DFT results

| crystal | symmetry | functional | formation energy [eV per atom] | experiment |
|---|---|---|---|---|
| Mg2In2SeS4 | P-3m1, No. 164 | r²SCAN+rVV10 | -1.1 | - |
| Zr2Co3Sn2 | R3m | r²SCAN | -0.4 | - |
| HgZnAs2P2 | P21/c | r²SCAN | -0.1 | - |
| CsRbLiGaAs2 | Cmce, No. 64 | HSE06+D3 | -0.7 | - |
| Lu3CuS5 | P2/m, No. 10 | r²SCAN+rVV10 | -1.9 | - |
| Pt3Te7 | P-3, No. 147 | r²SCAN+rVV10 | -0.3 | - |
| K2Sc12Ge3P2S10 | C2/m, No. 12 | r²SCAN | -1.8 | - |
| CsMgP | P4/nmm, No. 129 | r²SCAN+rVV10 | -0.8 | - |
| NiSeO4 | Cmcm, No. 63 | r²SCAN+U+rVV10 | -1.0 | - |
| KCuThSeS2 | Cmcm, No. 63 | HSE | -1.6 | - |
| LiCu3HfTeS3 | R3m, No. 160 | HSE | -0.9 | - |
| TaC | I4/mmm, No. 139 | r²SCAN | -0.3 | TaC (Fm-3m): formation enthalpy = -34.3 kcal/mol (298 K) |
| RhTl | Pm-3m, No. 221 | r²SCAN+rVV10 | 0.1 | - |
| Ra3TeO6 | P-1, No. 2 | HSE | -2.2 | - |
| ordered W0.5Mo0.5N2H2 | P-6m2, No. 187 | r²SCAN+rVV10 | -0.6 | - |
| NaSr5Mn6O18 | P63/mcm, No. 193 | r²SCAN | -2.5 | - |